According to rev-vdW-DF2, an ordered monolayer of the amine C18H39N (R-NH2 → RNH2*, R = octadecyl) on bare Ni(111) (5.5 molecules per nm², 2 per cell) (remark: this kind of calculation missed its lab check) has a monolayer height, measured from the uncoated surface's highest atom to the molecules' highest atom with H omitted of 23.5 Å.
According to r²SCAN+rVV10 on rescaled r²SCAN geometries, the bound C–vacancy pair, with the vacancy on the Ti site, in hexagonal AlNTi2 (space group P6_3/mmc) (3 Al and 3 Ti around the carbon atom) (remark: not checked against measurements; the lowest interstitial has a host atom off its site, which may take a high barrier to reach; in the undisturbed crystal it would dissolve less, bind to vacancies more strongly and perhaps move faster; a site further from the vacancy may bind it more) has a binding energy E_b between the vacancy and the C interstitial (zero-point vibrations omitted, positive if binding is favourable) of -0.64 eV and a zero-point-corrected vacancy binding energy E_bind of interstitial C (ZPE from r2SCAN, positive when binding is favorable) of -0.62 eV.